At the PBEsol level, interstitial B in wurtzite AlN (P63mc) (charge +1) shows a distance between B and its nearest N neighbour of 1.30 Å, a B–N stretching force constant for the nearest N atom of 57.1 eV/Å², a distance between B and its nearest Al neighbour of 1.98 Å, a B–Al stretching force constant for the nearest Al atom of 14.4 eV/Å², a 2nd to 4th shortest B–Al interatomic distance of 2.41 Å and a k$_{stretch}$(B–Al) for the 2nd–4th closest Al atoms to B of 3.3 eV/Å².